Calculated properties

- amorphous InGaZnO$_4$ with a low mass density of 5.24 g cm⁻³, Ga atom (bonded to 4 O; 2.70 Å from the defect) at an O vacancy with one H 3.9 Å away (charge -1; as H on metal; the missing O was bonded to 2 In and 1 Ga; the metals nearest to the vacant site are In at 1.6 Å, In at 2.0 Å, In at 2.9 Å, In at 3.5 Å and Ga at 3.5 Å): r2SCAN (remark: not checked against measurements; a learned potential made the glass; metals trap two of the electrons, and in HSE06 such forms are almost never as stable as charge +1; without the cell's charged background, about 0.2 eV higher per unit of positive charge; with the core hole its sign may differ) initial-state Ga 1s core-level shift (CLS) from the mean Ga binding energy in the defect-free film -0.15 eV, defect-induced initial-state shift in the Ga 1s binding energy of the same atom -0.69 eV
- glassy Ga$_2$O$_3$, Ga atom (bonded to 4 O; 3.90 Å from the defect) at an O vacancy holding one H (charge +1; as H on metal; the missing O was bonded to 3 Ga; nearest metals Ga at 2.0 Å, Ga at 2.0 Å, Ga at 2.2 Å, Ga at 3.1 Å and Ga at 3.3 Å): r2SCAN (remark: not checked against measurements; a learned potential made the glass; without the cell's charged background, about 0.2 eV higher per unit of positive charge; with the core hole its sign may differ) initial-state Ga 1s core-level shift (CLS) from the mean Ga binding energy in the defect-free film 0.41 eV, defect-induced initial-state shift in the Ga 1s binding energy of the same atom 0.47 eV
- non-crystalline In–Ga–Zn oxide with [In]:[Ga]:[Zn] = 2:3:1, Ga atom (bonded to 4 O; 3.64 Å from the defect) at an O vacancy (charge +2; the missing O was bonded to 3 In; nearest metals In at 2.2 Å, In at 2.4 Å, In at 2.7 Å, Ga at 2.8 Å and Zn at 3.3 Å): r2SCAN (remark: not checked against measurements; a learned potential made the glass; without the cell's charged background, about 0.2 eV higher per unit of positive charge; with the core hole its sign may differ) initial-state Ga 1s core-level shift (CLS) from the mean Ga binding energy in the defect-free film -0.25 eV, defect-induced initial-state shift in the Ga 1s binding energy of the same atom -0.20 eV
- amorphous In-Ga-Zn oxide (In:Ga:Zn = 1:4:1), Ga atom (bonded to 4 O; 3.52 Å from the defect) at an O vacancy holding one H (charge +1; as H on metal; the missing O was bonded to 1 In, 1 Ga and 1 Zn; nearest metals Ga at 2.1 Å, Zn at 2.1 Å, In at 2.7 Å, Ga at 2.7 Å and Zn at 3.1 Å): r2SCAN (remark: not checked against measurements; a learned potential made the glass; without the cell's charged background, about 0.2 eV higher per unit of positive charge; with the core hole its sign may differ) initial-state Ga 1s core-level shift (CLS) from the mean Ga binding energy in the defect-free film 0.42 eV, defect-induced initial-state shift in the Ga 1s binding energy of the same atom 0.02 eV
- a-InGaO (In:Ga = 1:5), Ga atom (bonded to 4 O; to 5 O without the defect; 3.37 Å from the defect) at an O vacancy (charge +2; the missing O was bonded to 3 Ga; nearest metals Ga at 2.1 Å, Ga at 2.5 Å, Ga at 2.8 Å, Ga at 3.1 Å and Ga at 3.2 Å): r2SCAN (remark: not checked against measurements; a learned potential made the glass; without the cell's charged background, about 0.2 eV higher per unit of positive charge; with the core hole its sign may differ) initial-state Ga 1s core-level shift (CLS) from the mean Ga binding energy in the defect-free film 0.00 eV, defect-induced initial-state shift in the Ga 1s binding energy of the same atom -0.13 eV
- amorphous In-Ga oxide (In:Ga = 1:2), Ga atom (bonded to 4 O; 3.97 Å from the defect) at interstitial H (charge -1; as a hydroxyl; nearest metals Ga at 2.3 Å, Ga at 2.5 Å, In at 2.5 Å, Ga at 2.9 Å and In at 3.0 Å): r2SCAN (remark: not checked against measurements; a learned potential made the glass; metals trap two of the electrons, and in HSE06 such forms are almost never as stable as charge +1; includes a lasting rearrangement of the glass; without the cell's charged background, about 0.2 eV higher per unit of positive charge; with the core hole its sign may differ) initial-state Ga 1s core-level shift (CLS) from the mean Ga binding energy in the defect-free film -0.04 eV, defect-induced initial-state shift in the Ga 1s binding energy of the same atom -0.22 eV
- non-crystalline In–Ga–Zn oxide with [In]:[Ga]:[Zn] = 1:3:6, Ga atom (bonded to 4 O; 3.86 Å from the defect) at interstitial H (charge -1; as a hydroxyl; nearest metals Ga at 2.3 Å, Zn at 2.3 Å, Zn at 2.6 Å, Zn at 2.7 Å and Zn at 2.8 Å): r2SCAN (remark: not checked against measurements; a learned potential made the glass; metals trap two of the electrons, and in HSE06 such forms are almost never as stable as charge +1; without the cell's charged background, about 0.2 eV higher per unit of positive charge; with the core hole its sign may differ) initial-state Ga 1s core-level shift (CLS) from the mean Ga binding energy in the defect-free film 0.09 eV, defect-induced initial-state shift in the Ga 1s binding energy of the same atom 0.07 eV
- non-crystalline In–Ga–Zn oxide with [In]:[Ga]:[Zn] = 2:1:2, Ga atom (bonded to 5 O; to 4 O without the defect; 3.01 Å from the defect) at an O vacancy (charge +2; the missing O was bonded to 2 In, 1 Ga and 1 Zn; nearest metals Ga at 2.1 Å, Zn at 2.4 Å, In at 2.4 Å, In at 2.7 Å and Ga at 3.0 Å): r2SCAN (remark: not checked against measurements; a learned potential made the glass; includes a lasting rearrangement of the glass; without the cell's charged background, about 0.2 eV higher per unit of positive charge; with the core hole its sign may differ) initial-state Ga 1s core-level shift (CLS) from the mean Ga binding energy in the defect-free film 0.15 eV, defect-induced initial-state shift in the Ga 1s binding energy of the same atom 0.02 eV
- non-crystalline In–Ga–Zn oxide with [In]:[Ga]:[Zn] = 1:2:1, Ga atom (bonded to 5 O; 2.65 Å from the defect) at interstitial H (charge +1; as a hydroxyl; nearest metals Zn at 2.2 Å, Zn at 2.6 Å, Ga at 2.7 Å, Ga at 2.8 Å and In at 2.9 Å): r2SCAN (remark: not checked against measurements; a learned potential made the glass; without the cell's charged background, about 0.2 eV higher per unit of positive charge; with the core hole its sign may differ) initial-state Ga 1s core-level shift (CLS) from the mean Ga binding energy in the defect-free film -0.10 eV, defect-induced initial-state shift in the Ga 1s binding energy of the same atom 0.22 eV
- a-GaZnO (Ga:Zn = 1:1), Ga atom (bonded to 4 O; 3.26 Å from the defect) at an O vacancy holding one H (charge -1; as H on metal; the missing O was bonded to 2 Ga and 1 Zn; nearest metals Zn at 1.7 Å, Ga at 1.7 Å, Ga at 2.1 Å, Zn at 3.4 Å and Ga at 3.5 Å): r2SCAN (remark: not checked against measurements; a learned potential made the glass; metals trap two of the electrons; without the cell's charged background, about 0.2 eV higher per unit of positive charge; with the core hole its sign may differ) initial-state Ga 1s core-level shift (CLS) from the mean Ga binding energy in the defect-free film -0.42 eV, defect-induced initial-state shift in the Ga 1s binding energy of the same atom 0.08 eV
- non-crystalline In–Ga–Zn oxide with [In]:[Ga]:[Zn] = 1:3:2, Ga atom (bonded to 4 O; 3.55 Å from the defect) (the lower in shift of 2 such) at interstitial H (charge +1; as a hydroxyl; nearest metals Zn at 2.4 Å, In at 2.5 Å, Zn at 2.6 Å, Ga at 2.8 Å and Zn at 3.5 Å): r2SCAN (remark: not checked against measurements; a learned potential made the glass; without the cell's charged background, about 0.2 eV higher per unit of positive charge; with the core hole its sign may differ) initial-state Ga 1s core-level shift (CLS) from the mean Ga binding energy in the defect-free film -0.13 eV, defect-induced initial-state shift in the Ga 1s binding energy of the same atom 0.11 eV
- a-GaZnO (Ga:Zn = 2:1), Ga atom (bonded to 4 O; to 5 O without the defect; 2.88 Å from the defect) at an O vacancy (charge 0; the missing O was bonded to 3 Ga; nearest metals Ga at 1.3 Å, Ga at 1.8 Å, Ga at 2.9 Å, Zn at 3.4 Å and Ga at 3.5 Å): r2SCAN (remark: not checked against measurements; a learned potential made the glass; includes a lasting rearrangement of the glass; with the core hole its sign may differ) initial-state Ga 1s core-level shift (CLS) from the mean Ga binding energy in the defect-free film 0.21 eV, defect-induced initial-state shift in the Ga 1s binding energy of the same atom 0.12 eV